Simulation summary

Cd1 Pb1 S1 Te1 (Pmm2), neutral S vacancy (next to 2 Cd and 4 Pb), pure-element reservoirs, 32-atom supercell by rVV10 → energy of formation 1.82 eV
Al3 Cu2 Ir2 Ni1 (Cmm2), neutral H interstitial, pure-element reservoirs, 32-atom supercell by MS-B86bl (remark: doubtful: it includes the strain energy of another functional's geometry) → energy of formation 0.67 eV
Al1 Si1 Sr1 Zn2 (I4mm), neutral Sr vacancy, pure-element reservoirs, 25-atom supercell by LDA (remark: doubtful: it includes the strain energy of another functional's geometry) → energy of formation 3.51 eV
La1 Rh1 Si3 (I4mm), neutral La vacancy, pure-element reservoirs, 25-atom supercell by r²SCAN → energy of formation 4.67 eV
LaYGa2Al2 (P-3m1), neutral Al vacancy, 24-atom cell, from the pure elements by r²SCAN → energy of formation 1.76 eV
As2 Ga1 In5 Sb4 (P1), neutral Sb vacancy (site 2 of 4), pure-element reservoirs, 36-atom supercell by r2SCAN+SOC (remark: doubtful: it includes the strain energy of another functional's geometry) → energy of formation 2.36 eV
ordered AlAs0.25Sb0.75 (I-42m), neutral native As interstitial, pure-element reservoirs, 32-atom supercell by r2SCAN+SOC (remark: doubtful: it includes the strain energy of another functional's geometry) → energy of formation 2.70 eV
B6 Hf1 Zr2 (P-31m), neutral Zr vacancy, pure-element reservoirs, 27-atom supercell by LDA (remark: doubtful: it includes the strain energy of another functional's geometry) → energy of formation 6.33 eV
Au1 Ge2 Zr1 (P4/mmm), neutral Ge-on-Au antisite, pure-element reservoirs, 32-atom supercell by r²SCAN (remark: doubtful) → energy of formation 0.81 eV
C1 Ge5 Si2 (Pm), neutral F interstitial, pure-element reservoirs, 32-atom supercell by LDA (remark: doubtful: it includes the strain energy of another functional's geometry) → energy of formation -2.27 eV
Au1 C1 Nb2 (R-3m), neutral Au vacancy, pure-element reservoirs, 28-atom supercell by r²SCAN → energy of formation 2.02 eV
Ca1 O4 Pu1 (R-3m), neutral Ca-on-Pu antisite, pure-element reservoirs, 24-atom supercell by r²SCAN (remark: doubtful) → energy of formation 6.20 eV
Al1 Ga5 P2 Sb4 (P1), neutral Ga vacancy (site 1 of 3), pure-element reservoirs, 24-atom supercell by PET-OMat-S (machine-learned potential) → energy of formation 2.20 eV
Al4 Ga3 In1 Se8 (P3m1), neutral Ga-on-Se antisite (site 5 of 8), pure-element reservoirs, 48-atom supercell by LDA (remark: doubtful: it includes the strain energy of another functional's geometry) → energy of formation 2.85 eV
Fr3TeSe (P-6), neutral Te-on-Se antisite, 30-atom cell, from the pure elements by GGA-PBEsol → energy of formation 0.26 eV
Nb3In (P4/mmm), neutral In vacancy, 32-atom cell, Nb-rich by PET-MAD-S 1.6 (machine-learned potential) → energy of formation 2.56 eV
Cd1 Pb1 S3 Sn1 (P3m1), neutral Cd-on-Pb antisite, pure-element reservoirs, 24-atom supercell by WC (remark: doubtful: it includes the strain energy of another functional's geometry) → energy of formation 0.30 eV
Hg3 S2 Se4 Zn3 (P3m1), neutral S vacancy (next to 4 Hg), pure-element reservoirs, 48-atom supercell by GGA-PBEsol → energy of formation 1.28 eV
Ca6 Se8 Zr1 (Fm-3m), neutral Se vacancy (5-fold site), pure-element reservoirs, 30-atom supercell by r2SCAN+D3(BJ) (remark: doubtful: it includes the strain energy of another functional's geometry) → energy of formation 4.97 eV
Cu1 O5 Ru1 Sr1 (C2/c), neutral Sr vacancy, pure-element reservoirs, 32-atom supercell by r2SCAN+SOC (remark: doubtful: it includes the strain energy of another functional's geometry) → energy of formation 8.15 eV
Ag2 Au1 F6 Ga1 (C2/m), neutral Cu interstitial, pure-element reservoirs, 30-atom supercell by SevenNet-l3i5 (machine-learned potential) → energy of formation 0.49 eV
ordered In0.2Al0.8N (Imm2), neutral In vacancy, pure-element reservoirs, 50-atom supercell by SevenNet-0 (machine-learned potential) → energy of formation 5.25 eV
Ge1 Si1 Ti2 Zr2 (P4mm), neutral Si-on-Ge antisite, pure-element reservoirs, 24-atom supercell by r²SCAN → energy of formation -0.01 eV
Mo1 Nb2 Re1 Se8 (Pmm2), neutral Re-on-Se antisite (site 2 of 4), pure-element reservoirs, 24-atom supercell by MACE-MPA-0 (machine-learned potential) (remark: doubtful: it includes the strain energy of another functional's geometry) → energy of formation 4.73 eV
Ba1 In2 Sb1 (P4mm), neutral Sb vacancy, pure-element reservoirs, 32-atom supercell by LDA (remark: doubtful: it includes the strain energy of another functional's geometry) → energy of formation 2.03 eV
Pd3AgCu2 (P4/mmm), neutral Cu-on-Pd antisite (8-fold site), 24-atom cell, from the pure elements by r²SCAN → energy of formation 0.02 eV
Ga6 Y1 (P4/nbm), neutral Ga vacancy (3-fold site), Ga-rich case, periodic cell with 28 atoms by vdW-DF3-opt1 (remark: doubtful: it includes the strain energy of another functional's geometry) → energy of formation 1.15 eV
As2 Ga3 In1 N2 (Pm), neutral native As interstitial, pure-element reservoirs, 32-atom supercell by r²SCAN → energy of formation 1.56 eV
Pt2 Yb1 (Fd-3m), neutral Pt vacancy, Yb-rich case, periodic cell with 24 atoms by GGA-PBEsol → energy of formation 0.85 eV
SrRh2SiGe (I4mm), neutral Ge vacancy, 25-atom cell, from the pure elements by HSE (remark: doubtful: it includes the strain energy of another functional's geometry) → energy of formation 2.80 eV
Ir8Pt (I4/mmm), neutral Ir vacancy (next to 11 Ir and 1 Pt), 27-atom cell, Ir-rich by r2SCAN+D3(BJ) → energy of formation 1.81 eV
Zr2Ru3In (P4/mmm), neutral Zr vacancy, 24-atom cell, from the pure elements by HSE (remark: doubtful: it includes the strain energy of another functional's geometry) → energy of formation 6.49 eV